Computed values

Compound; Symmetry; System; Method; DOS within ~0.4 eV of EF [states/eV per atom]
C5Ta3W3; Cm, no. 8; -; PBEsol; 0.394
AgMgY; P31m, no. 157; -; r2SCAN; 0.798
C3Ge2Pb; P3m1, no. 156; Sn on the Ge site (SnGe) (site 2 of 2), 1-in-8 replacement; LAK; 0.116
AlCu; P63/mmc, no. 194; -; PBE; 0.228
Al4MoTi; Amm2, no. 38; -; PBEsol; 0.621
GeSbScSe2Te2; F222, no. 22; -; revPBE; 0.240
C2GeTi3; P63/mmc, no. 194; -; LDA; 0.300
Hf2V2GeSi; P4mm; Mo substituting for V, 1 in 8; PBE; 0.430